DFT results

Hf$_2$S (dihafnium sulfide) [P6$_3$/mmc], La$_\text{Hf}$ center, 1 in 16 / r2SCAN / DOS near E$_F$ (about ±0.4 eV): 0.377 states/eV per atom
Ti$_2$In$_5$ [P4/mbm] / TM / DOS near E$_F$ (about ±0.4 eV): 0.678 states/eV per atom
Sc$_3$RuAl$_2$ [P4/mmm], Fe$_\text{Ru}$ center, 1 in 4 / SOGGA / DOS near E$_F$ (about ±0.4 eV): 0.415 states/eV per atom
Ti$_3$Se$_4$ [P6$_3$/m], Zr$_\text{Ti}$ center, 1 in 12 / HISS (remark: doubtful: the average over energy may be far from the value at the Fermi level itself, and can even change the other way) / DOS near E$_F$ (about ±0.4 eV): 0.319 states/eV per atom
Zr2InN [P63/mmc] / HSE06 / DOS near E$_F$ (about ±0.4 eV): 0.323 states/eV per atom
Co8Li3ZnGe4 [I4/mmm] / HSEsol / DOS near E$_F$ (about ±0.4 eV): 0.233 states/eV per atom
Ba$_2$SrAu [P4/mmm] / PBEsol / DOS near E$_F$ (about ±0.4 eV): 1.025 states/eV per atom
Gd$_6$BiO$_{12}$ [R$\bar{3}$], neutral Cu$_\text{i}$ center, 38-atom cell / PBEsol / DOS near E$_F$ (about ±0.4 eV): 0.080 states/eV per atom / spin polarisation near the Fermi level: 83.50 % / total magnetization of the cell: 83 μB / maximum site-projected spin moment: 6.840 μB
TaIrCoAl [P4mm], Ti$_\text{Ta}$ center, 1 in 8 / PBEsol / DOS near E$_F$ (about ±0.4 eV): 0.657 states/eV per atom
MnNi$_6$Ga [P4/mmm] / r2SCAN / DOS near E$_F$ (about ±0.4 eV): 0.624 states/eV per atom / spin polarisation near the Fermi level: -31.92 % / maximum site-projected spin moment: 3.609 μB
ε-FeSi-type nickel monosilicide, Cd$_\text{Ni}$ center, 1 in 16 / HSE12s (remark: doubtful: the average over energy may be far from the value at the Fermi level itself, and can even change the other way) / DOS near E$_F$ (about ±0.4 eV): 0.295 states/eV per atom
Ag$_2$ZnAsSe$_4$ [I$\bar{4}$] / PBEsol / DOS near E$_F$ (about ±0.4 eV): 0.319 states/eV per atom
Hf$_3$Ti$_4$N$_7$ [I4mm], Zr$_\text{Ti}$ center (site 4 of 4), 12.5% Zr / r2SCAN / DOS near E$_F$ (about ±0.4 eV): 0.384 states/eV per atom
Mn2PdNi3 [P2/m] / r2SCAN / DOS near E$_F$ (about ±0.4 eV): 0.659 states/eV per atom / spin polarisation near the Fermi level: -27.24 % / maximum site-projected spin moment: 3.775 μB
Ta$_3$NbV [C2/m], W$_\text{Ta}$ center (next to 2 Nb, 8 Ta and 4 V), 16.7% W / SCAN / DOS near E$_F$ (about ±0.4 eV): 1.274 states/eV per atom
Pd$_2$B [Pnnm], Ga$_\text{B}$ center, 1 in 8 / HSE06 / DOS near E$_F$ (about ±0.4 eV): 0.209 states/eV per atom
CaB$_2$NbO$_6$ [R$\bar{3}$], neutral V$_\text{Nb}$ center, 40-atom cell / r2SCAN / DOS near E$_F$ (about ±0.4 eV): 0.283 states/eV per atom
Ca$_2$LaCu$_4$Ga$_2$ [C2/m], neutral V$_\text{Ca}$ center, 27-atom cell / vdW-DF / DOS near E$_F$ (about ±0.4 eV): 0.586 states/eV per atom
AgSn$_2$ [I4/mmm], Pb$_\text{Sn}$ center, 1 in 18 / PBEsol (remark: doubtful: it relaxed to a cell whose proportions differ from the given one's by over 8%) / DOS near E$_F$ (about ±0.4 eV): 0.392 states/eV per atom
Pd$_5$AuCu$_2$ [I4/mmm], Ni$_\text{Cu}$ center, 1 in 8 / PBEsol / DOS near E$_F$ (about ±0.4 eV): 1.024 states/eV per atom / spin polarisation near the Fermi level: -4.75 % / maximum site-projected spin moment: 0.370 μB
Sc$_3$Zr$_3$FeBi$_2$ [P$\bar{6}$2m] / HSE06 (remark: doubtful: the cells may differ in a second way, such as a distortion that only some of them made, so their differences needn't come from the stated change) / DOS near E$_F$ (about ±0.4 eV): 0.884 states/eV per atom
PdPt$_3$Si$_4$ [Pm] / HISS / DOS near E$_F$ (about ±0.4 eV): 0.185 states/eV per atom / mixing enthalpy with respect to Pnma PtSi and Pnma PdSi: -7.018 meV per atom
Ti$_2$Cu$_2$Al$_{11}$Ga [P1], far pair / r2SCAN-L / DOS near E$_F$ (about ±0.4 eV): 0.343 states/eV per atom
La2VPt3Si4 [P-4m2], Al substituting for Si (site 2 of 3), 1 in 16 / PBEsol / DOS near E$_F$ (about ±0.4 eV): 0.587 states/eV per atom / spin polarisation near the Fermi level: 15.52 % / total magnetization of the cell: 4.562 μB / maximum site-projected spin moment: 1.136 μB
Ti$_3$Pt$_4$Si$_4$ [C2/m], neutral V$_\text{Pt}$ center, 33-atom cell / HSE06 / DOS near E$_F$ (about ±0.4 eV): 0.319 states/eV per atom
Ta$_3$Mo$_5$ [P4/mmm], neutral V$_\text{Mo}$ center (next to 2 Mo and 6 Ta), 32-atom cell / PBEsol / DOS near E$_F$ (about ±0.4 eV): 0.679 states/eV per atom
A15 V$_3$Sn / AM05 / DOS near E$_F$ (about ±0.4 eV): 1.390 states/eV per atom
Ge$_7$Si$_4$C$_3$ [Cm], Sn$_\text{C}$ center (site 1 of 3), 1 in 9 / HSEsol / DOS near E$_F$ (about ±0.4 eV): 0.032 states/eV per atom
Ba$_6$O$_5$F [C2/m], Cl$_\text{O}$ center (site 3 of 3), 1 in 15 / HSEsol / DOS near E$_F$ (about ±0.4 eV): 0.190 states/eV per atom
Ca$_2$MnPt$_4$Ga$_3$ [P$\bar{4}$m2] / r2SCAN+rVV10 / DOS near E$_F$ (about ±0.4 eV): 0.378 states/eV per atom / spin polarisation near the Fermi level: -3.72 % / maximum site-projected spin moment: 4.129 μB
BaPt$_4$Si$_4$ [I4/m] / PBEsol / DOS near E$_F$ (about ±0.4 eV): 0.284 states/eV per atom
ZnIn$_2$ [Fm$\bar{3}$m], Tl$_\text{In}$ center, 1 in 16 / PBEsol (remark: doubtful) / DOS near E$_F$ (about ±0.4 eV): 0.320 states/eV per atom